bare W(100), one impact of a neutral 8 eV He atom, incident along the normal, on a line that passes 0.81 Å from W at the top and 1.67 Å from W 1.5 Å below the top, slab at 0 K, depths below the host's highest atom, negative above it; r2SCAN molecular dynamics (remark: one trajectory, not a mean); shortest projectile–atom distance in the 0.7 fs snapshot 3.52 Å; shortest projectile–atom distance in the 4 fs snapshot 2.89 Å; shortest projectile–atom distance in the 7.3 fs snapshot 2.27 Å; shortest projectile–atom distance in the 10.7 fs snapshot 1.68 Å; shortest projectile–atom distance in the 14.6 fs snapshot 1.32 Å; shortest projectile–atom distance in the 15.3 fs snapshot 1.35 Å
bare Pt(111) surface, one impact of a neutral 6.8 eV Xe atom, incidence angle 45° from the surface normal, impact parameters 1.71 and 0.47 Å to two top-layer Pt atoms, slab at 0 K, depth measured from the topmost host atom, positive inward; r2SCAN molecular dynamics (remark: one trajectory, not a mean); shortest projectile–atom distance in the 112.7 fs snapshot 2.24 Å; shortest projectile–atom distance in the 134.2 fs snapshot 2.44 Å; shortest projectile–atom distance in the 188.1 fs snapshot 2.59 Å; shortest projectile–atom distance in the 238.8 fs snapshot 3.37 Å; shortest projectile–atom distance in the 289 fs snapshot 4.07 Å; shortest projectile–atom distance in the 339.5 fs snapshot 4.64 Å
graphite(0001) surface, one impact of a neutral 48 eV Ar atom, normally incident on a substrate at 0 K, aimed 0.1 Å off the center of the widest hollow among the outermost atoms, along a line 1.32 and 1.36 Å from two top-layer carbon atoms, depths from the outermost substrate atom, negative on the vacuum side; r2SCAN molecular dynamics (remark: one trajectory, not a mean); shortest projectile–atom distance in the 0.9 fs snapshot 3.43 Å; shortest projectile–atom distance in the 5.1 fs snapshot 2.85 Å; shortest projectile–atom distance in the 9.5 fs snapshot 2.30 Å; shortest projectile–atom distance in the 14.2 fs snapshot 1.87 Å; shortest projectile–atom distance in the 16.4 fs snapshot 1.77 Å; shortest projectile–atom distance in the 22.6 fs snapshot 1.79 Å
Si(100)-(2×1):F with one F per dimer Si atom, one impact of a neutral 25 eV Ar atom, incident along the normal, aimed at a point 0.1 Å from the highest Si atom, on a line that passes 0.59 Å from F 1.5 Å above the top and 0.10 Å from Si at the top, slab at 0 K, depths below the host's highest atom, negative above it; r2SCAN molecular dynamics (remark: one trajectory, not a mean); shortest projectile–atom distance in the 1.2 fs snapshot 3.23 Å; shortest projectile–atom distance in the 7.1 fs snapshot 2.59 Å; shortest projectile–atom distance in the 13.1 fs snapshot 1.99 Å; shortest projectile–atom distance in the 19.7 fs snapshot 1.59 Å; shortest projectile–atom distance in the 21.3 fs snapshot 1.59 Å; shortest projectile–atom distance in the 30.3 fs snapshot 2.28 Å